Simulation summary

compound  symmetry  case  method  calculated band-gap energy [eV]
Nb4Ge3Sn  Pm  -  HSEsol+SOC  0.00
In3Ga3P4Sb2  P3m1  -  BLYP+D3  0.00
ScPt2Zn  I4/mmm  -0.75% uniaxial strain along [100]  DFT (LDA)  0.00
SrSn2Bi  P4/mmm  -  WC  0.00
CuHg2InTe4  Cm  -  DFT-HSE06  0.40
ZrSn2S4Se2  P3m1  -3% uniaxial strain along [11-20]  r2SCAN+D3(BJ)  0.61
K2NaAuO  P4/mmm  -  SOGGA11  0.85
Sr3N2  C2/m  -  HSEsol  1.65